DFT results

## BiLi2NbO6 [R-3]
DFT-PBEsol results
second-order elastic constant C13: 92.95 GPa
second-order elastic constant C33: 207.2 GPa
second-order elastic constant C44: 90.54 GPa
VRH Poisson's ratio: 0.247
polycrystalline longitudinal sound velocity: 6.149 km/s
v_t (polycrystal): 3.564 km/s

## Co2Fe3Ni [P4/mmm]
DFT-PBE results
second-order elastic constant C13: 167.7 GPa
second-order elastic constant C33: 205.1 GPa
second-order elastic constant C44: 113.4 GPa
maximum spin magnetic moment on a single atom: 2.784 μB